LDA predicts that LiNbO3 (C2/m) (-0.8% uniaxial strain along [010]) (remark: doubtful) has a hole effective mass (harmonic mean over directions) of 1.380 m₀. PBE predicts that HfZrGe2Se8 (No. 3) has a hole effective mass (harmonic mean over directions) of 1.568 m₀. PBE gives YNbO4 (yttrium niobate) (No. 115) a hole effective mass (harmonic mean over directions) of 1.379 m₀. SCAN predicts that K2SnCl6 (P21/c) (remark: doubtful) has a hole effective mass (harmonic mean over directions) of 2.751 m₀. PBE gives CdHgZnS3 (No. 156) a hole effective mass (harmonic mean over directions) of 0.194 m₀, a G_VRH of 19.52 GPa, a VRH Young's modulus of 52.46 GPa, a stiffness matrix element C11 of 83.99 GPa and a stiffness matrix element C12 of 41.12 GPa. PBEsol predicts that Ag2La2Si3O10 (No. 139) has a hole effective mass (harmonic mean over directions) of 1.888 m₀. PBEsol predicts that BaLiTeF (No. 129) has a hole effective mass (harmonic mean over directions) of 0.625 m₀, a G_VRH of 22.59 GPa, a VRH Young's modulus of 56.73 GPa, a stiffness matrix element C11 of 78.29 GPa and a stiffness matrix element C12 of 18.74 GPa. PBEsol gives AgSeVO5 (No. 57) a hole effective mass (harmonic mean over directions) of 3.190 m₀. PBE predicts that H2TiWO6 (No. 146) has a hole effective mass (harmonic mean over directions) of 1.014 m₀. PBEsol gives a 2D form of WSeTe (+2% uniaxial strain in its plane, at right angles to a shortest lattice vector) a hole effective mass (harmonic mean over directions) of 0.428 m₀, an energy difference ΔE with respect to the unstrained lattice of 4.075 meV per atom and a σ2D (uniaxial, tensile positive) of 2.053 N/m. SCAN gives Ca4Nb2O9 (P-3m1) (remark: doubtful) a hole effective mass (harmonic mean over directions) of 1.719 m₀. GLLB-SC gives SnGe7S2Se6 (Pm) a hole effective mass (harmonic mean over directions) of 0.538 m₀. PBEsol gives InAl2N3 (Cc) (+1.5% biaxial strain in the (010) plane, other dimensions held) a hole effective mass (harmonic mean over directions) of 0.646 m₀, an energy difference ΔE with respect to the unstrained lattice of 6.428 meV per atom and a mean in-plane normal stress in the tension-positive convention of 5.794 GPa. rev-vdW-DF2 predicts that Pb2ZnI6 (No. 156) has a hole effective mass (harmonic mean over directions) of 0.706 m₀. PBEsol gives Sr2HfTiO6 (No. 83) a hole effective mass (harmonic mean over directions) of 1.211 m₀. PBEsol+D3 predicts that BrF3 (Cmc21) (+1% uniaxial strain along [001]) has a hole effective mass (harmonic mean over directions) of 1.782 m₀. non-SCC DFTB+LJ (tight binding) predicts that a 2D form of MoS2 (molybdenum disulfide) (+1.2% biaxial strain in its plane) has a hole effective mass (harmonic mean over directions) of 0.630 m₀, an energy difference ΔE with respect to the unstrained lattice of 5.860 meV per atom and a mean normal membrane stress (tension positive) of 2.485 N/m. revPBE gives TiSiO4 (C2) (remark: doubtful) a hole effective mass (harmonic mean over directions) of 1.758 m₀. LDA predicts that SrCdO2 (No. 166) (remark: doubtful) has a hole effective mass (harmonic mean over directions) of 0.938 m₀, a G_VRH of 47.15 GPa, a VRH Young's modulus of 126.0 GPa, a Poisson's ratio (Voigt–Reuss–Hill average) of 0.336, a longitudinal sound speed in the polycrystalline material of 5.309 km s⁻¹ and a transverse acoustic velocity vT in polycrystalline form of 2.639 km s⁻¹. GFN1-xTB (tight binding) gives alpha-silicon nitride (+3% biaxial strain in the (11-20) plane) a hole effective mass (harmonic mean over directions) of 3.318 m₀, an energy difference ΔE with respect to the unstrained lattice of 21.87 meV per atom and a mean in-plane normal stress in the tension-positive convention of 9.966 GPa. r2SCAN gives CdSc2Te4 (No. 82) (-4.5% uniaxial strain along [001], other dimensions held) a hole effective mass (harmonic mean over directions) of 1.823 m₀, an energy difference ΔE with respect to the unstrained lattice of 6.927 meV per atom and a stress along the uniaxial loading direction (positive for tension) of -1.236 GPa. rev-vdW-DF2 predicts that W4S7Se (No. 156) (-3% uniaxial strain along [11-20]) has a hole effective mass (harmonic mean over directions) of 1.001 m₀, an energy difference ΔE with respect to the unstrained lattice of 12.79 meV per atom and a stress along the uniaxial loading direction (positive for tension) of -7.619 GPa. LDA predicts that Ge3Si7 (Cm) (+2% biaxial strain in the (100) plane) (remark: doubtful: the gap is so narrow that the bands may be inverted) has a hole effective mass (harmonic mean over directions) of 0.156 m₀. PBE gives SnSi3O8 (No. 25) a hole effective mass (harmonic mean over directions) of 1.391 m₀, a G_VRH of 142.2 GPa, a VRH Young's modulus of 354.1 GPa, a maximum zone-centre vibrational frequency of the computational cell of 942.2 1/cm and an E − E(Immm ordering) of 19.07 meV per atom.